* zinc-blende GaAs (space group F-43m), As on Ga's site next to Be on Ga's site, charge +1, Cs symmetry: PBEsol at r²SCAN's lattice average distance between the defect Be and its 4 neighbouring As atoms in a supercell of 64 lattice sites sampled at a single k-point 2.283 Å